Calculated properties

Within PBEsol ΔSCF on r2SCAN+rVV10 geometries, a C atom (in C5H13O2Si; bonded to 2 H, C and Si) of the adsorbed product of the step N-H* + Si(nPr)(OMe)3 → N-Si(nPr)(OMe)2* + MeOH on (0001)-oriented β-Si$_3$N$_4$ with surface concentrations of 6.0 × 10¹⁴ NH$_2$/cm² and 6.0 × 10¹⁴ NH/cm² (areal coverage of 0.67 per square nanometer) (remark: its lab check passed, but had no case like this; the product may have lower forms) is found to have a core-level C 1s binding energy (from the vacuum level of the adsorbate-free surface, calibrated to one measured line) of 288.56 eV. A C atom (bonded to 3 C and Sn) of gaseous (tert-butyl)tris(dimethylamido)tin (Sn(tBu)(NMe2)3) (isolated gas-phase molecule) was studied in RPBE ΔSCF on r2SCAN+rVV10 geometries, where its core-level C 1s binding energy (from the vacuum level, calibrated to one measured line) equals 289.97 eV and its core-level C 1s binding-energy shift (relative to C bonded to 4 H in gaseous CH4) equals -0.87 eV. Within r2SCAN ΔSCF on r2SCAN+rVV10 geometries, a C atom (in C2H6InO3; bonded to 2 H, O and In) of the adsorbed product of the step O-InMe2* + O3 → O-InMe(CH2-OOOH)* (earlier: InMe3 binds at O-H and loses Me as CH4) on low-cristobalite SiO$_2$ (101) facet terminated by single silanols at 4.9/nm² (areal coverage of 0.61 per square nanometer) (remark: its lab check passed, but had no case like this; the product may have lower forms) is found to have a core-level C 1s binding energy (from the vacuum level of the adsorbate-free surface, calibrated to one measured line) of 290.78 eV. A C atom (bonded to 2 H and 2 C; one of 2 alike) of intact adsorbed Ru(EtCp)2 on bare Ir(111) (coverage 0.98 per nm²) was studied in PBEsol ΔSCF on r2SCAN+rVV10 geometries (remark: its lab check passed, but had no case like this; partly dissociated, with a bond stretched by over 18%; at best metastable, as a reacted form is lower; the hole is probably overscreened in this small cell; a charge-transfer final state, so the main line may lie higher), where its core-level C 1s binding energy (from the Fermi level, calibrated to one measured line) equals 285.70 eV. A C atom (in C2H5N; bonded to 2 H and N, and to 3 Mo of the surface) of the adsorbed product of the step NMe2* → MeN=CH2* + H* (earlier: NMe2 is adsorbed alone) on clean Mo(110) (areal coverage of 0.89 per square nanometer) was studied in PBEsol ΔSCF on r2SCAN+rVV10 geometries (remark: its lab check passed, but had no case like this; the product may have lower forms), where its core-level C 1s binding energy (from the Fermi level, calibrated to one measured line) equals 285.05 eV. Within PBEsol ΔSCF on r2SCAN+rVV10 geometries, a C atom (in C2H5; bonded to 2 H and C, and to Si of the surface) of reacted ZnEt2 (split into C2H5Zn (on Ni and Si) and C2H5 (on Si)) on clean NiSi(010) slab (Miller indices referred to the Pnma cell with b shortest) (areal coverage of 0.44 per square nanometer) (remark: its lab check passed, but had no case like this; the thin slab distorts; the surface is metastable, as it has a lower form; other products may be lower) is found to have a core-level C 1s binding energy (from the Fermi level, calibrated to one measured line) of 283.75 eV. Within HSE06 ΔSCF on r2SCAN+rVV10 geometries, a C atom (bonded to 3 H and C; one of 10 alike) of gaseous bis(pentamethylcyclopentadienyl)strontium (Sr(C5Me5)2) (isolated gas-phase molecule) (remark: its lab check passed, but lacked some of these elements) is found to have a core-level C 1s binding energy (from the vacuum level, calibrated to one measured line) of 290.19 eV and a core-level C 1s binding-energy shift (relative to C bonded to 4 H in gaseous CH4) of -0.65 eV. A C atom (bonded to 3 H and C; C-C 1.53 Å; the 2nd highest in binding energy of 3 such; one of 3 alike) of gaseous N,N'-di-tert-butylacetamidine (HtBu-amd) (isolated gas-phase molecule) was studied in RPBE ΔSCF on r2SCAN+rVV10 geometries, where its core-level C 1s binding energy (from the vacuum level, calibrated to one measured line) equals 289.86 eV and its core-level C 1s binding-energy shift (relative to C bonded to 4 H in gaseous CH4) equals -0.98 eV. A C atom (bonded to H and 2 C; one of 5 alike) of intact adsorbed aniline on bare CoSi$_2$(111) slab whose topmost trilayer is Si–Co–Si (areal coverage of 0.91 per square nanometer) was studied in r2SCAN ΔSCF on r2SCAN+rVV10 geometries (remark: its lab check passed, but had no case like this), where its core-level C 1s binding energy (from the Fermi level, calibrated to one measured line) equals 284.46 eV. A C atom (bonded to 3 H and Si; one of 6 alike) of intact adsorbed SiMe3(NHSiMe3) on clean RuAl(110) slab (areal coverage of 1.00 per square nanometer) was studied in r2SCAN ΔSCF on r2SCAN+rVV10 geometries (remark: its lab check passed, but had no case like this; at best metastable, as a reacted form is lower; the hole is probably overscreened in this small cell; a charge-transfer final state, so the main line may lie higher), where its core-level C 1s binding energy (from the Fermi level, calibrated to one measured line) equals 284.98 eV. A C atom (bonded to 3 H and O) of intact adsorbed MeOH on bare NiAl(110) (coverage 1.08 per nm²) was studied in PBEsol ΔSCF on r2SCAN+rVV10 geometries (remark: its lab check passed, but had no case like this), where its core-level C 1s binding energy (from the Fermi level, calibrated to one measured line) equals 286.72 eV. A C atom (in CH3; bonded to 3 H, and to Ga of the surface) of the adsorbed product of the step AlMe2* → AlMe* + Me* (earlier: AlMe3 monomer dissociates at its bond to Me) on pristine am-InGaZnO$_4$ surface (areal coverage of 0.86 per square nanometer) was studied in HSE06 ΔSCF on r2SCAN+rVV10 geometries (remark: its lab check passed, but had no case like this; one small patch, and a learned potential made the glass; the product may have lower forms), where its core-level C 1s binding energy (from the vacuum level of the adsorbate-free surface, calibrated to one measured line) equals 289.67 eV. A C atom (bonded to 3 H and Al) of intact adsorbed AlMe3 on Ru(0001)-(2×2) with 0.25 ML of O in hcp sites (areal coverage of 0.99 per square nanometer) was studied in RPBE ΔSCF on r2SCAN+rVV10 geometries (remark: its lab check passed, but had no case like this; partly dissociated, with a bond stretched by over 18%; at best metastable, as a reacted form is lower), where its core-level C 1s binding energy (from the Fermi level, calibrated to one measured line) equals 283.46 eV. Within RPBE ΔSCF on r2SCAN+rVV10 geometries, a C atom (in C9H17HfN2; bonded to 3 H and N; one of 4 alike) of the adsorbed product of the step HfCp(NMe2)3 → Hf(C5H5)(NMe2)2* + NMe2* on clean TiN(100) slab (areal coverage of 0.86 per square nanometer) (remark: its lab check passed, but had no case like this; the program warned about the relaxation's electronic state; the product may have lower forms; the hole is probably overscreened in this small cell) is found to have a core-level C 1s binding energy (from the Fermi level, calibrated to one measured line) of 286.47 eV. A C atom (in C4H10Ga; bonded to 3 H and C; one of 2 alike) of the adsorbed product of the step O-H* + GaEt3 → O-GaEt2* + C2H6 on hydroxylated α-Al2O3(0001), with 15.3 bridging OH per nm² (coverage 0.73 per nm²) was studied in r2SCAN ΔSCF on r2SCAN+rVV10 geometries (remark: its lab check passed, but had no case like this; the product may have lower forms), where its core-level C 1s binding energy (from the vacuum level of the adsorbate-free surface, calibrated to one measured line) equals 288.74 eV. Within PBEsol ΔSCF on r2SCAN+rVV10 geometries, a C atom (in C5H3F6O2; bonded to 2 C and O) of reacted hexafluoroacetylacetone (enol) (turned into C5H3F6O2 (with H from the slab, on Si)) on Si(111) slab with every first-layer Si singly terminated by H (areal coverage of 0.87 per square nanometer) (remark: its lab check passed, but had no case like this; other products may be lower) is found to have a core-level C 1s binding energy (from the vacuum level of the adsorbate-free surface, calibrated to one measured line) of 291.59 eV. A C atom (bonded to 3 H and C) of intact adsorbed EtOH on bare C54-TiSi2(001) (coverage 0.64 per nm²) was studied in RPBE ΔSCF on r2SCAN+rVV10 geometries (remark: its lab check passed, but had no case like this; the thin slab distorts; the surface is metastable, as it has a lower form; the hole is probably overscreened in this small cell), where its core-level C 1s binding energy (from the Fermi level, calibrated to one measured line) equals 286.09 eV. A C atom (bonded to H and 2 C; one of 5 alike) of intact adsorbed aniline on clean Cu(111) (areal coverage of 1.14 per square nanometer) was studied in PBEsol ΔSCF on r2SCAN+rVV10 geometries (remark: its lab check passed, but had no case like this), where its core-level C 1s binding energy (from the Fermi level, calibrated to one measured line) equals 284.58 eV. Within LAK ΔSCF on r2SCAN geometries, a C atom (bonded to 6 Ti at 2.04 to 2.16 Å; 4.0 Å from the defect's centre; 2.0 Å into the electrode from the electrode's outer plane) at a C vacancy (2.0 Å into the electrode from the electrode's outer plane) in a stack of monoclinic HfO$_2$(001) sandwiched between Ti$_3$AlC(001) electrodes (remark: atoms' shifts narrowly missed their lab check; one small model of the interface; the stack's own moments are left out) is found to have a core-level C 1s binding energy (from the Fermi level, calibrated to one measured line) of 282.07 eV and a core-level C 1s binding-energy shift (relative to the mean line inside the electrode without the defect) of 0.06 eV. Within PBEsol ΔSCF on r2SCAN+rVV10 geometries, a C atom (bonded to 2 H, O and C; one of 4 alike) of gaseous tetraethoxysilane (Si(OEt)4) (isolated gas-phase molecule) is found to have a core-level C 1s binding energy (from the vacuum level, calibrated to one measured line) of 291.99 eV and a core-level C 1s binding-energy shift (relative to C bonded to 4 H in gaseous CH4) of 1.15 eV. A C atom (bonded to 3 H and C; one of 4 alike) of gaseous diisopropylzinc (Zn(iPr)2) (isolated molecule) was studied in r2SCAN ΔSCF on r2SCAN+rVV10 geometries (remark: its lab check passed, but lacked some of these elements), where its core-level C 1s binding energy (from the vacuum level, calibrated to one measured line) equals 290.21 eV, its core-level C 1s binding-energy shift (relative to C bonded to 4 H in gaseous CH4) equals -0.63 eV, its initial-state part of the C 1s shift (relative to C bonded to 4 H in gaseous CH4) equals 0.16 eV and its final-state (screening) part of the C 1s shift (relative to C bonded to 4 H in gaseous CH4) equals -0.79 eV.